compound, space group, method, linear dichroism of the Cl K edge [Mb], depth of the Cl K edge's first peak under the conduction band by the Bethe-Salpeter equation [eV]
Cs2ZrCl4F2, C2/m, BSE on r²SCAN, 0.23, 2.5
monoclinic Nd5O4(TeO3)2Cl3, "C2/m, #12", BSE on r²SCAN, 0.19, -1.8
monoclinic tungsten tetrachloride (WCl4), "C2/m, #12", BSE on r²SCAN, 0.28, 1.7
fluorite-type strontium chloride, "Fm-3m, #225", BSE on r²SCAN, 0.00, -0.2
Li4BeCl6, Cc, BSE on r²SCAN, 0.13, -0.2
monoclinic silver tetrachloroaurate (AgAuCl4), "C2/c, #15", BSE on r²SCAN, 0.55, 1.8
HfTe4Cl6, P-1, BSE on r²SCAN, 0.22, -1.1
orthorhombic NaBi3O4Cl2, "Amm2, #38", BSE on r²SCAN, 0.09, -0.7
monoclinic K5AuCl4, "C2/m, #12", BSE on r²SCAN, 0.10, -0.7
monoclinic TbMoO4Cl, "C2/m, #12", BSE on r²SCAN, 0.07, -3.0